Calculated properties

## Sc2Pd4ZnIn (space group R-3m, No. 166), (10-10) face, 6.5 Å film
GAM results
density of states within about 0.2 eV of the Fermi energy: 0.633 states/eV per atom